According to DFT-r2SCAN, Mg4Pd7Si6 (No. 229) has a plasma frequency of 2.46 eV, a rms Fermi velocity of 4.38 ×10⁵ m/s and a resistivity times mean free path of 37.5 ×10⁻¹⁶ Ω m².